## AgScTe2 (P2/m, No. 10)
r²SCAN+rVV10 results
elastic constant (C46): -1.4 GPa

## TaRhZn (P63/mmc, No. 194)
DFT (r2SCAN) results
elastic constant (C11): 324 GPa
elastic constant (C12): 194 GPa
elastic constant (C13): 116 GPa
elastic constant (C33): 412 GPa
elastic constant (C44): 41.0 GPa